DFT results

- orthorhombic Ba₂SiO₄ (space group Pnma), interstitial H atom (Hᵢ): the study of a defect (r2SCAN, against HSE06's band edges) formation energy of the defect with the Fermi level at mid-gap, under growth conditions that favour it 1.24 eV
- (H₃O)Cd(HCl)Cl₂F (space group C2/m): r2SCAN+rVV10 theoretical density 2.80 g cm⁻³, signed distance to the hull of all other phases (positive above) 30 meV atom⁻¹, cohesive energy per atom 3.05 eV/atom
- NaZr₄Al₃C₅Bi₂ (space group P6̄m2): r2SCAN heat of formation -0.6 eV/atom
- SrLa2O4 (space group Fd-3m): r2SCAN (on a learned potential's structures, which DFT didn't relax again where its forces were small, with any size correction from that potential's own relaxations) 3D percolation barrier for interstitial H migration 0.63 eV
- SrZn₄Te₅ (strontium zinc telluride) (space group P2₁3): r2SCAN+rVV10 heat of formation -0.8 eV/atom
- rock salt SnTe: rev-vdW-DF2 heat of formation -0.3 eV/atom; vs measured: formation enthalpy -0.317 eV/atom (cubic)
- Si₂O₃S (space group C2/m): r2SCAN+rVV10 cell volume per atom 26 Å3/atom
- Na₆Bi₂O (sodium bismuth oxide) (space group R3̄), (101̄1) surface plane: r2SCAN+rVV10 (remark: perhaps lowered by a distortion) specific surface energy 0.4 J/m2
- Li₂Ga₂TiGeO₈ (space group P222₁), interstitial H atom (Hᵢ): derived from HSE06, and from the study of a defect (r2SCAN, against HSE06's band edges, with one trapped carrier's self-interaction removed), and from the study of a defect (r2SCAN, against HSE06's band edges) H⁺ formation energy at the hydrogen donor level 1.38 eV
- Ge₃Te₄ (space group R3̄m): r2SCAN+rVV10 theoretical density 6.35 g cm⁻³, signed distance to the hull of all other phases (positive above) 30 meV atom⁻¹, cohesive energy per atom 3.20 eV/atom, N(E_F) 0.59 per eV per atom
- Zr₃₅Po (space group P6̄m2): r2SCAN magnetization M 0.0 μB per atom
- Hf4ZrN5 (space group I4/m): r2SCAN cell volume per atom 12 Å3/atom
- Fe₂₃B₆ (iron boride) (space group Cmmm): r2SCAN (remark: the magnetic order is undecided) maximum on-site magnetic moment 2.82 Bohr magnetons, saturation magnetisation μ_0M_s 2.22 T, Fermi-level spin polarization magnitude 55 %, energy by which FM order is favored over the best competing order 4 meV per magnetic atom; vs measured: Fe23B6 (Fm-3m): saturation magnetisation 1.696 T
- KMn₂(PO₄)₃ (space group R3̄c): r2SCAN+U maximum on-site magnetic moment 2.55 Bohr magnetons, saturation magnetisation μ_0M_s 0.00 T, energy by which FM order is favored over the best competing order -11 meV per magnetic atom
- BiIn3S6 (space group C2/m): r2SCAN+rVV10 theoretical density 5.19 g cm⁻³, signed distance to the hull of all other phases (positive above) 38 meV atom⁻¹, cohesive energy per atom 3.55 eV/atom
- Zr₂NbCo₄Ge₂Si₂ (space group Immm): r2SCAN heat of formation -0.6 eV/atom